At the LAK level, PbInTe in No. 166 shows a calculated E_g of 0.00 eV.
According to GW (G0W0@r2SCAN), ZrRu2Si in Fm-3m (-1% uniaxial strain along [001]) has a calculated E_g of 0.59 eV.
According to DSH, CaCu2SiSe2Te2 in C2 has a calculated E_g of 2.15 eV.
According to HISS+SOC, Ni₃Pd₃Ge₂Si in No. 189 has a calculated E_g of 0.00 eV.
According to WC, TiMgN₂ in No. 166 (+3% biaxial (0001) strain at constant perpendicular cell length) has a calculated E_g of 0.48 eV.
According to HSE06 hybrid DFT, InAuNi in No. 74 (+1% uniaxial deformation along [010]) has a calculated E_g of 0.00 eV.
At the HSE06 hybrid DFT level, RuTi₂ in No. 164 shows a calculated E_g of 0.00 eV.
According to r2SCAN meta-GGA, Ca₂RbO₆I in No. 148 has a calculated E_g of 3.41 eV.
Experimentally, GeO2 (rutile, P42/mnm) has a band gap of 4.6 eV. At the HSE06 hybrid DFT level, GeO₂ in No. 62 shows a calculated E_g of 4.94 eV.
At the HSE06 hybrid DFT level, AuEuGe in No. 187 shows a calculated E_g of 0.00 eV.
At the HSE06 hybrid DFT level, MgLaBa₁₀ in No. 139 (remark: doubtful: it relaxed to a cell whose proportions differ from the given one's by over 8%) shows a calculated E_g of 0.00 eV.
According to TASK, Si₇Ge in No. 121 has a calculated E_g of 0.90 eV.
At the HSE06 hybrid DFT level, Ta₂CaBa₃O₉ in No. 164 shows a calculated E_g of 4.89 eV.
According to DSH, AuAg₃Cs₆I₂ in No. 107 has a calculated E_g of 0.88 eV.
At the HSE06 hybrid DFT level, Ga₃AlSe₆ in No. 1 (same cell size and shape as AlGa₃S₆) shows a calculated E_g of 2.10 eV.
According to rSCAN, In₄As₃Sb in No. 38 has a calculated E_g of 0.00 eV.